DFT results

We ran transition-state theory on r2SCAN+rVV10 on MoO2Cl2 adsorbed on a full inhibitor layer of (3-aminopropyl)triethoxysilane (bound by APTES + H* → SiC7H18NO2* + C2H6O; 1.4 per nm²), less one molecule per cell, on amorphous SiO2 with 4.1 OH per nm² (1.45 nm² cell, gas at 10 Pa) (remark: not checked against measurements; one patch of a glass that a learned potential made; the slab has a lower form; with estimated vibrations) and found that its log10 of the equilibrium fractional coverage by the intact molecule, ignoring reactions (400 °C) is -5.1.